DFT results

crystal & system & functional & remark & result \\
\hline
(2×1)-reconstructed Si$_{0.5}$Ge$_{0.5}$(100) with each dimer atom capped by one H & reaction Mo(CO)6 → Mo(CO)5* + CO, surface cell area 1.22 nm² & HSE06-D3(BJ)//r²SCAN+rVV10 & r2SCAN+rVV10 missed its lab check on barriers; one random arrangement of the alloy & activation barrier (from the adsorbed state) 1.34 eV; transition-state energy (relative to the separated reactants) 0.77 eV \\
amorphous SiO$_{2}$ surface bearing 4.1 OH per square nanometre & etch step (*O)2SiF2 + HF(g) + HF(g) → (*O)SiF3 + *OH + HF(g) (HF breaking the Si-O back bond, with a second HF as the proton's relay; once the site has reacted with 1 HF), starting geometry around one Si atom: Si-F bonds of 1.57 and 1.57 Å, Si-O bonds of 1.61 and 1.61 Å, in a cell of 1.45 nm² & ωB97M-V//r²SCAN+rVV10 & r2SCAN+rVV10 missed its lab check on barriers; one patch of a glass that a learned potential made; one site of one small amorphous model; the surface is metastable, as it has a lower form & activation barrier (from the adsorbed state) 1.38 eV; transition-state energy (relative to the separated reactants) 0.27 eV; reverse barrier (from the adsorbed products) 1.11 eV \\
Ru(0001) with 6.0 Cl/nm² on the terrace & etch step *RuO + *Cl → RuOCl(g) (the Ru is an adatom, and takes Cl from the terrace), 1.01 nm² supercell & rev-vdW-DF2//r²SCAN+rVV10 & not checked against measurements; other bonds change too & activation barrier (from the start of the path) 0.00 eV \\
OH-terminated 4H-SiC(0001) (one OH per surface Si atom) & etch step (*C)3Si(OH) + HF(g) + HF(g) → (*C)2SiF(OH) + *CH + HF(g) (HF breaking the Si-C back bond, with a second HF as the proton's relay), cell area 0.98 nm² & HSE06-D3(BJ)//r²SCAN+rVV10 with a ωB97M-V cluster correction & r2SCAN+rVV10 missed its lab check on barriers; on the hexagonally stacked one of this polytype's two terraces & activation barrier (from the adsorbed state) 3.57 eV; transition-state energy (relative to the separated reactants) 2.59 eV; reverse barrier (from the adsorbed products) 1.41 eV \\
otherwise hydrogen-covered In$_{0.25}$Ga$_{0.75}$N(0001) surface & reaction CH3* + H* → CH4(g) (recombinative desorption) at two neighbouring top atoms (Ga-CH3 and Ga-H), H adatoms at 0.75 per surface atom, 1.11 nm² cell & rev-vdW-DF2//r²SCAN+rVV10 & r2SCAN+rVV10 missed its lab check on barriers; one random arrangement of the alloy & activation barrier 2.25 eV; reverse barrier (from the adsorbed products) 0.76 eV \\
hydroxylated monoclinic ZrO2(-111), with 4.5 bridging OH per nm² & reaction O-H* + SiMe3(NMe2) → O-SiMe3* + HNMe2 (SiMe3(NMe2) = (dimethylamino)trimethylsilane), 1.33 nm² cell & rev-vdW-DF2//r²SCAN+rVV10 & r2SCAN+rVV10 missed its lab check on barriers; includes a rearrangement of the surface & activation barrier (from the adsorbed state) 0.77 eV \\
bare TiN(100) & reaction Ru(dmbd)(CO)3 → Ru(dmbd)(CO)2* + CO* (Ru(dmbd)(CO)3 = tricarbonyl(2,3-dimethylbutadiene)ruthenium) at a full inhibitor layer of pyridine (bound by pyridine → C5H4N* + ½ H2; 4.5 per nm²), less one molecule per cell,, 1.78 nm² cell & optB88-vdW//r²SCAN+rVV10 & not checked against measurements; its electronic state is in doubt & activation barrier (from the adsorbed state) 1.46 eV \\
a-HfO$_{2}$ slab with 6.7 surface OH per nm² & reaction Hf(NEtMe)4 → HfC12H32N4(H)* (in which the surface's O-H bond parts, with what it took from the surface in brackets; Hf(NEtMe)4 = tetrakis(ethylmethylamido)hafnium) at a full inhibitor layer of acetylacetone (enol) (bound by Hacac + OH* → C5H7O2* + H2O; 3.3 per nm²), less one molecule per cell,, surface cell area 1.19 nm² & r²SCAN+rVV10 & not checked against measurements; crowded by its periodic images; one patch of a glass that a learned potential made & activation barrier (from the adsorbed state) 1.05 eV \\